DFT results

## AgPtSr4 (No. 123)
r²SCAN results
N(EF) with SOC: 0.60 per eV per atom

## B4CoW3 (No. 25)
r²SCAN results
N(EF) with SOC: 0.35 per eV per atom
cohesive energy including spin-orbit coupling: 6.83 eV/atom

## W5NiIr6 (Immm)
r²SCAN results
N(EF) with SOC: 0.55 per eV per atom
cohesive energy including spin-orbit coupling: 6.97 eV/atom

## Au4Sn4Sr3 (No. 71)
r²SCAN results
N(EF) with SOC: 0.40 per eV per atom

## AuLa2Ru (No. 123)
r²SCAN results
N(EF) with SOC: 0.67 per eV per atom

## Nb6VW2 (No. 12)
r²SCAN results
N(EF) with SOC: 1.09 per eV per atom
cohesive energy including spin-orbit coupling: 6.42 eV/atom

## NbTaW (No. 12)
r²SCAN results
N(EF) with SOC: 0.92 per eV per atom
cohesive energy including spin-orbit coupling: 7.20 eV/atom

## CaF2SbSr (No. 107)
r²SCAN results
N(EF) with SOC: 0.14 per eV per atom

## Bi2CoSc5 (No. 55)
r²SCAN results
N(EF) with SOC: 0.42 per eV per atom

## CSc6Sn2 (No. 225)
r²SCAN results
N(EF) with SOC: 0.90 per eV per atom

## ordered Mg1.5Zn0.5Pt (No. 65)
r²SCAN results
N(EF) with SOC: 0.31 per eV per atom
cohesive energy including spin-orbit coupling: 3.43 eV/atom

## Cu3Hf4Ir2 (No. 164)
r²SCAN results
N(EF) with SOC: 0.55 per eV per atom
cohesive energy including spin-orbit coupling: 5.89 eV/atom